Ge-site Sb (site 3 of 3) in Ge5Si3 in P-4m2 (site fraction 1/20) was studied in hybrid DFT (HSE06), where its calculated HOMO-LUMO gap equals 0.000 eV. Within DFT (r2SCAN), Mg-site Ru in anti-bixbyite Mg3N2 (site fraction 1/24) is found to have a calculated HOMO-LUMO gap of 0.571 eV. Within AM05, Ga2AsSb in P3m1 is found to have a calculated HOMO-LUMO gap of 0.000 eV. A neutral Fe-on-Cu antisite defect in FeCuCl3Br in P1 (24-site supercell) was studied in HSEsol, where its calculated HOMO-LUMO gap equals 0.768 eV, its total magnetization of the cell equals 3 μB and its maximum site-projected spin moment equals 3.943 μB. O-site P (site 4 of 8) in TiHf3O8 in Pm (site fraction 1/32) was studied in DFT (PBEsol), where its calculated HOMO-LUMO gap equals 0.117 eV. Sn-site Rh in SnSrO3 in Imma (25% Rh substitution) was studied in HSEsol, where its calculated HOMO-LUMO gap equals 1.300 eV, its total magnetization of the cell equals 1 μB and its maximum site-projected spin moment equals 0.631 μB. B substituting for Zn in Cu2ZnGeTe4 in I-4 (1 in 5) was studied in DFT-LDA, where its calculated HOMO-LUMO gap equals 0.000 eV. Within optB88-vdW, Zn-site Ga (next to 4 Se) in Zn2Hg4Se3Te3 in P3m1 (site fraction 1/6) is found to have a calculated HOMO-LUMO gap of 0.000 eV. Within HISS, Mn-site Re (site 1 of 2) in MnZnSiO5 in P-1 (site fraction 1/4) (remark: not the ground state) is found to have a calculated HOMO-LUMO gap of 1.597 eV, a total magnetization of the cell of 12 μB and a maximum site-projected spin moment of 3.482 μB. A neutral Cu interstitial in BeHg6Te7 in R3 (28-atom cell) was studied in DFT (r2SCAN), where its calculated HOMO-LUMO gap equals 0.000 eV. A neutral Pb vacancy (site 1 of 4) in Pb7SnS8 in P4/mmm (32-atom cell) was studied in hybrid DFT (HSE06), where its calculated HOMO-LUMO gap equals 0.000 eV. Within HISS, In8As7Sb in R3 is found to have a calculated HOMO-LUMO gap of 0.030 eV. A neutral Ti-on-Zn antisite in HfTiZn2 in P4/mmm (32-atom cell) was studied in DFT-LDA (remark: doubtful: the moment doesn't fit the electron count, so bands are partly filled on this k-mesh), where its calculated HOMO-LUMO gap equals 0.000 eV. Within AM05, S-site Cl (site 2 of 2) in Cd4S3Se in C2/m (site fraction 1/12) is found to have a calculated HOMO-LUMO gap of 0.000 eV. Sn-site P (next to 2 Ge and 2 Si) in Sn2GeSi9 in P1 (site fraction 1/4) was studied in rev-vdW-DF2, where its calculated HOMO-LUMO gap equals 0.000 eV. Within hybrid DFT (HSE06), Te-site Cl in D4 AgSbTe2 (12.5% Cl substitution) is found to have a calculated HOMO-LUMO gap of 0.000 eV.